Calculated properties

rhombohedral GeSi4C2 (R3m), ε_biax = +1% in the (0001) plane; r2SCAN; average volume per atom: 14.6 A^3/atom